Simulation summary

Crystal  Symmetry  Method  Result
HfAt2O7  Cmcm  r2SCAN  electron effective mass for density of states calculations 2.4 m0; N_c at 300 K 9.3e+19 per cm³; energy offset of the second conduction band from the first 0.24 eV; effective mass of a hole (m*_h) 0.85 m0; hole DOS mass m_dh 2.1 m0; effective density of states in the valence band at 300 K 7.9e+19 per cm³
KNa2VF6  P21/c  r2SCAN+U  electron effective mass for density of states calculations 13 m0; N_c at 300 K 1.2e+21 per cm³; gap to the next-higher conduction band in the same spin channel 0.00 eV; energy separation to the opposite-spin conduction band minimum 1.24 eV; hole DOS mass m_dh 17 m0; effective density of states in the valence band at 300 K 1.8e+21 per cm³
Sr3CoTaO7  Fmm2  r2SCAN+U  electron effective mass for density of states calculations 1.1 m0; N_c at 300 K 3e+19 per cm³; gap to the next-higher conduction band in the same spin channel 0.00 eV; effective mass of a hole (m*_h) 0.75 m0; hole DOS mass m_dh 1.5 m0; effective density of states in the valence band at 300 K 4.8e+19 per cm³
Rb3PbIn3O8  R-3m  r2SCAN  electron effective mass for density of states calculations 0.39 m0; N_c at 300 K 6.1e+18 per cm³; energy offset of the second conduction band from the first 2.54 eV; effective mass of a hole (m*_h) 4.4 m0; hole DOS mass m_dh 7.7 m0; effective density of states in the valence band at 300 K 5.4e+20 per cm³
Cs3SrMn2F9  P-3m1  r2SCAN+U  electron effective mass for density of states calculations 0.46 m0; N_c at 300 K 7.9e+18 per cm³; gap to the next-higher conduction band in the same spin channel 0.87 eV; hole DOS mass m_dh 46 m0; effective density of states in the valence band at 300 K 7.9e+21 per cm³; splitting between the top valence band and the next same-spin band 0.00 eV
Tl2Mg(CO3)2  R-3  r2SCAN+rVV10  electron effective mass for density of states calculations 3.2 m0; N_c at 300 K 1.4e+20 per cm³; energy offset of the second conduction band from the first 1.49 eV; effective mass of a hole (m*_h) 3.7 m0; hole DOS mass m_dh 4.9 m0; effective density of states in the valence band at 300 K 2.7e+20 per cm³
CaLaF5  C2/c  r2SCAN  electron effective mass for density of states calculations 41 m0; N_c at 300 K 6.7e+21 per cm³; energy offset of the second conduction band from the first 0.00 eV; effective mass of a hole (m*_h) 4.0 m0; hole DOS mass m_dh 8.5 m0; effective density of states in the valence band at 300 K 6.2e+20 per cm³
Rb3CaNi2F9  P-3m1  r2SCAN+U  electron effective mass for density of states calculations 20 m0; N_c at 300 K 2.2e+21 per cm³; gap to the next-higher conduction band in the same spin channel 0.05 eV; splitting between the top valence band and the next same-spin band 0.00 eV
Ba9Nb2O(CN2)N8  P-1  r2SCAN  electron effective mass for density of states calculations 2.4 m0; N_c at 300 K 9.1e+19 per cm³; energy offset of the second conduction band from the first 0.02 eV; effective mass of a hole (m*_h) 14 m0; hole DOS mass m_dh 11 m0; effective density of states in the valence band at 300 K 9.3e+20 per cm³
AgMnSnS4  Imma  r2SCAN  electron effective mass for density of states calculations 0.84 m0; N_c at 300 K 1.9e+19 per cm³; gap to the next-higher conduction band in the same spin channel 1.05 eV; effective mass of a hole (m*_h) 1.2 m0; hole DOS mass m_dh 2.7 m0; effective density of states in the valence band at 300 K 1.1e+20 per cm³
BiMnO3  C2/c  r2SCAN+U  electron effective mass for density of states calculations 1.6 m0; N_c at 300 K 5.2e+19 per cm³; gap to the next-higher conduction band in the same spin channel 0.49 eV; energy separation to the opposite-spin conduction band minimum 1.61 eV; effective mass of a hole (m*_h) 1.0 m0; hole DOS mass m_dh 1.3 m0
C15H18N2O5  P-1  r2SCAN+rVV10  electron effective mass for density of states calculations 9.1 m0; N_c at 300 K 6.9e+20 per cm³; energy offset of the second conduction band from the first 0.00 eV; effective mass of a hole (m*_h) 24 m0; hole DOS mass m_dh 14 m0; effective density of states in the valence band at 300 K 1.3e+21 per cm³